First-principles data

Compound & Space group & Functional & Result \\
\hline
Ba3EuNb2O9 & P-3m1, No. 164 & r²SCAN & ⟨V_Bader⟩(Ba) 23.3 Å^3; ⟨V_Bader⟩(Eu) 15.4 Å^3; ⟨V_Bader⟩(Nb) 9.1 Å^3; ⟨V_Bader⟩(O) 14.0 Å^3 \\
Y3RuIn3Ge2 & P-62m, No. 189 & r²SCAN & stiffness matrix element C11 149 GPa; stiffness matrix element C12 47.9 GPa; stiffness matrix element C13 62.3 GPa; stiffness matrix element C33 153 GPa; stiffness matrix element C44 69.5 GPa \\
TaNb6Al & Pm-3, No. 200 & r²SCAN & plasma frequency ωp 3.03 eV; rms electron group velocity at EF 2.79 ×10⁵ m/s; ρ0λ product 16.2 ×10⁻¹⁶ Ω m² \\
FeIr3 & C2/m, No. 12 & r²SCAN & formation enthalpy -0.10 eV per atom \\